Calculated properties

Na2MnUSe4 [P2/m] by r2SCAN => shortest Mn–Se bond length 2.78 Å, shortest U–Se bond length 2.79 Å, shortest Na–Se bond length 2.97 Å
BaAg2In6 [P4/mmm] by r2SCAN => nearest-neighbour spacing d(Ag–Ag) 2.73 Å, shortest Ag–In bond length 2.89 Å, nearest-neighbour spacing d(In–In) 3.17 Å, shortest Ba–In bond length 3.69 Å
full-Heusler Sr2AuBi by r2SCAN+rVV10 => shortest Sr–Au bond length 3.43 Å, shortest Sr–Bi bond length 3.43 Å
Nb4VMo5 [P4/mmm] by r2SCAN => shortest V–Mo bond length 2.71 Å, shortest Nb–Mo bond length 2.77 Å
Ni5B16 [Pmma] by r2SCAN => nearest-neighbour spacing d(B–B) 1.63 Å, shortest Ni–B bond length 1.99 Å
Ba2BiFeO5 [Cmc21] by r2SCAN+U => shortest Fe–O bond length 1.85 Å, shortest Bi–O bond length 2.08 Å, shortest Ba–O bond length 2.62 Å
RbSrCrO4 [P21/m] by r2SCAN+U => shortest Cr–O bond length 1.69 Å, shortest Sr–O bond length 2.51 Å, shortest Rb–O bond length 2.96 Å
TaMnFeSn [F-43m] by r2SCAN => shortest Fe–Sn bond length 2.70 Å, shortest Ta–Mn bond length 2.70 Å
Na2Mn(SO4)2 [C2/c] by r2SCAN+U => shortest S–O bond length 1.47 Å, shortest Mn–O bond length 2.15 Å, shortest Na–O bond length 2.30 Å
Ta3Ru4Cu [Pmmm] by r2SCAN => shortest Ta–Ru bond length 2.55 Å, shortest Ru–Cu bond length 2.69 Å
TiTa [P4/mmm] by r2SCAN => shortest Ti–Ta bond length 2.81 Å, nearest-neighbour spacing d(Ta–Ta) 2.84 Å
Sr2CrO4Cl [Pbcm] by r2SCAN+U => shortest Cr–O bond length 1.70 Å, shortest Sr–O bond length 2.55 Å, shortest Sr–Cl bond length 2.96 Å
Sc5Ni2Te [I4/mcm] by r2SCAN => nearest-neighbour spacing d(Ni–Ni) 2.64 Å, shortest Sc–Ni bond length 2.68 Å, shortest Sc–Te bond length 3.02 Å
MnCuGaAl [Pmmm] by r2SCAN => shortest Cu–Al bond length 2.63 Å, shortest Mn–Ga bond length 2.63 Å
SmIr4B4 [P42/n] by r2SCAN => nearest-neighbour spacing d(B–B) 1.85 Å, shortest Ir–B bond length 2.09 Å, shortest Sm–B bond length 2.89 Å
LaY2Mg6 [P6/mmm] by r2SCAN => nearest-neighbour spacing d(Mg–Mg) 2.95 Å, nearest-neighbour spacing d(La–La) 3.38 Å, nearest-neighbour spacing d(Y–Y) 3.38 Å